Computed values

MgNiN (#123) by MACE-MPA-0 (machine-learned potential) → formation energy from the elements -0.39 eV atom⁻¹
Pb5S2Se2Te (#160) by PET-OMat-S (machine-learned potential) → formation energy from the elements -0.52 eV atom⁻¹
In4Bi (#12) by PET-OMAD-S (machine-learned potential) → formation energy from the elements 0.00 eV atom⁻¹
Cs2RhCl5 (P4/mmm) by HSE06 (remark: doubtful: it includes the strain energy of another functional's geometry) → formation energy from the elements -1.48 eV atom⁻¹
Pt5Ge (C2/m) by RPA@r²SCAN (remark: doubtful: it includes the strain energy of another functional's geometry) → formation energy from the elements -0.14 eV atom⁻¹
Hf3ZrC2S2 (P-3m1) by PBEsol → formation energy from the elements -1.47 eV atom⁻¹
Ti3MoCoAl5 (P4mm) by r2SCAN → formation energy from the elements -0.39 eV atom⁻¹
CdMgSeTe (#31) by PET-OMat-S (machine-learned potential) → formation energy from the elements -0.82 eV atom⁻¹
Y2Mn3RuSi4 (P-4m2) by HSE06 (remark: doubtful) → formation energy from the elements -0.68 eV atom⁻¹
CoNiGa2 (#6) by LDA (remark: doubtful: it includes the strain energy of another functional's geometry) → formation energy from the elements -0.23 eV atom⁻¹
Co7Pd (P-6m2) by PBEsol → formation energy from the elements 0.04 eV atom⁻¹
Eu3Bi2 (#167) by HSE06 (remark: doubtful: it includes the strain energy of another functional's geometry) → formation energy from the elements -0.94 eV atom⁻¹